Computed values

We ran HSEsol on KNa₂As (Pmmn, No. 59) and found that its formation energy per atom is -0.43 eV atom⁻¹.
We ran HSE06 on Cs₆Ag₃Ta₂SbTe₈Se₄ (Fddd, No. 70) and found that its theoretical smallest direct band-gap energy E_g,dir is 0.71 eV and its theoretical band-gap energy (incl. SOC) is 0.67 eV.
When the (010) surface of Ca2B2S5 (C2/c) is calculated with r2SCAN, the E_surf is 0.43 J m⁻².
When a Zr₄GaSi₇(101) slab (Imm2, No. 44) is calculated with the study of adsorption in HSE06+D4 (starting from r2SCAN's structures), the energy change on nitrogen adsorption using the HSE06 hybrid functional with Grimme's D4 dispersion is -1.29 eV.
We ran r2SCAN on SrSi₄O₉ (C2/m, No. 12) and found that its shear modulus is 36 GPa and its tensile modulus is 84 GPa.
When Cs₄SnSe₄ (P4̄3m, No. 215) is calculated with r2SCAN, the ρ is 4.18 g/cc, the E_hull (compound itself excluded from the hull) is 77 meV atom⁻¹ and the cohesive energy E_c is 2.96 eV atom⁻¹.
When ordered Ge₀.₃₇₅Si₀.₆₂₅ (Pmma, No. 51) is calculated with HSE06, the theoretical smallest direct band-gap energy E_g,dir is 0.76 eV and the theoretical band-gap energy (incl. SOC) is 0.70 eV.
When CaIn₂Te₄ (R3̄m, No. 166) is calculated with r2SCAN+rVV10, the magnetization M is 0.00 Bohr magnetons per atom.
We ran r2SCAN on the oxygen interstitial in Ti₈VB₁₈ (P6/mmm, No. 191) and found that its O–host binding energy for a single guest atom is -2.28 eV and its effective volume of one added oxygen atom is 11.3 Å3.
We ran r2SCAN+D4 on LiBiO₂(OH)₂ (C2/c, No. 15) and found that its ρ is 5.55 g/cc.
We ran r2SCAN on KAs (P2₁2₁2₁, No. 19) and found that its magnetization M is 0.00 Bohr magnetons per atom.
We ran r2SCAN on K₂BiNbO₆ (R3̄, No. 148) and found that its ρ is 4.90 g/cc, its E_hull (compound itself excluded from the hull) is 27 meV atom⁻¹ and its cohesive energy E_c is 4.75 eV atom⁻¹.
We ran HSE06 on Ca₄Be₃(SeO₄)F₁₂ (P1, No. 1) and found that its theoretical smallest direct band-gap energy E_g,dir is 7.47 eV.
We ran r2SCAN+rVV10 on the (31̄2̄1) face of (XeF₂)(TeF₆) (R3̄, No. 148) and found that its E_surf is 0.08 J m⁻².
We ran r2SCAN on Ag₂MgGeO₄ (P2/m, No. 10) and found that its shear modulus is 49 GPa and its tensile modulus is 133 GPa.
Experimentally, TiO2 (P42/mnm) has a Young's modulus of 284.2 GPa (density 4250 kg/m3, read from graph). Experimentally, TiO2 (phase not stated) has a shear modulus of 112 GPa. When TiO2 (P321) is calculated with PBEsol, the shear modulus is 99 GPa and the tensile modulus is 258 GPa.
We ran r2SCAN on Ag3AsS3 (R3c) and found that its magnetization M is 0.00 Bohr magnetons per atom.
When PmCd₂F₇ (P1̄, No. 2) is calculated with r2SCAN+rVV10, the formation energy per atom is -3.32 eV atom⁻¹.
We ran r2SCAN on AuSbTeO6 (C2) and found that its compression modulus is 60 GPa.
We ran r2SCAN+rVV10 on SbP (P2/m, No. 10) and found that its formation energy per atom is 0.07 eV atom⁻¹.
When MoTeSe (Pnnm, No. 58) is calculated with r2SCAN, the shear modulus is 22 GPa and the tensile modulus is 52 GPa.
Measurements on NaSbSe2 (β, NaCl type, high-temperature modification, Fm-3m) find a density of 4.68 g/cm³ (directly measured, not X-ray density). We ran r2SCAN on NaSbSe₂ (Fd3̄m, No. 227) and found that its ρ is 4.90 g/cc, its E_hull (compound itself excluded from the hull) is 36 meV atom⁻¹ and its cohesive energy E_c is 2.89 eV atom⁻¹.
We ran r2SCAN+rVV10 on K2ZnTe2 (Ibam) and found that its magnetization M is 0.00 Bohr magnetons per atom.
We ran r2SCAN on Fe₆Au₂Si (I4/mmm, No. 139) and found that its mean atomic volume is 12.9 Å3/atom.